Simulation summary

1. hexagonal perovskite rubidium nickel chloride, -3% biaxial strain parallel to (0001): DFT (PBEsol) magnetization M 0.40 μ_B/atom
2. Co₈NbTi₂W (Pmm2, no. 25), +2% biaxial strain parallel to (010): DFT (PBE) magnetization M 0.20 μ_B/atom
3. AuCrSe₂ (P3̄m1, no. 164): DFT (r2SCAN) magnetization M 0.76 μ_B/atom
4. GaSe₄V (Cmmm, no. 65): DFT (r2SCAN) magnetization M 0.07 μ_B/atom